Within r²SCAN, an O atom (bonded to 3 Hf at 1.98 to 2.31 Å; 4.9 Å from the defect's centre; 4.4 Å into the amorphous HfO2 from the electrode's outer plane) at an O vacancy (4.2 Å into the amorphous HfO2 from the electrode's outer plane) in a stack of amorphous HfO2 between TiN(001) electrodes with 5.2 more O per nm² (remark: one small model of the interface; the stack has a lower, rebuilt form; includes a wider rearrangement of the stack) is found to have a Bader charge on O in the ground state of -1.35 e and a number of screening electrons drawn onto the core-hole atom in states within roughly 1 eV of the Fermi energy of 0.00.